Simulation summary

PdTiSe2 [C2/m, monoclinic]; r2SCAN + SOC; valence-band spin-splitting energy: 0.00 meV; spin-splitting coefficient α_VB: 0.00 eV Å; spin splitting of the conduction band: 0.00 meV; SOC-induced spin-splitting parameter α (conduction band): 0.00 eV Å